Calculated properties

Ga7Al24SbN32(110) surface [Cm] by DFT-r2SCAN => surface energy σ 1.8 J m⁻²